First-principles data

crystal; symmetry; system; functional; remark; result
orthorhombic CaMg5Ag2 intermetallic; Immm, #71; (100) surface plane, 5.4 Å film; HSE06; -; calculated band gap 0.00 eV
β-TiCu4(001) slab; -; 6.4 Å film; r2SCAN+rVV10; -; surface energy 2.31 J/m²
orthorhombic CdHg4SeTe4(100) slab; Imm2, #44; 9.1 Å film; r2SCAN; -; electron affinity 4.39 eV
monoclinic Hf2Sn2S5Se3; Pm, #6; neutral missing Se atom (site 1 of 3), 24-atom cell; GW (G0W0 from PBEsol); -; "calculated widest gap near the Fermi level 1.241 eV; calculated gap between filled and empty levels 1.241 eV"
CrAu5; Cmmm; Co substituting for Cr, 1 in 4; PBEsol; doubtful: it relaxed to a cell whose proportions differ from the given one's by over 8%; "density of states within about 0.4 eV of the Fermi level 0.513 states/eV per atom; spin polarisation near the Fermi level 27.27 %; net spin moment of the cell 2.52 μB; largest spin moment on one atom 3.646 μB"
Sb4Se3Te3; -; Pb-for-Sb substitution (site 2 of 4) in a sheet, 1 in 8; HSE06; doubtful; work function 5.46 eV
Y2Pt3NiGe4; C222; Al substituting for Ge (site 2 of 3), 1 in 12; HSE06; -; density of states within about 0.4 eV of the Fermi level 0.375 states/eV per atom
monoclinic niobium tungsten molybdenum selenide NbWMoSe6; Cm, #8; free-standing 2D crystal, 1 layer; OFR2; -; calculated band gap 0.00 eV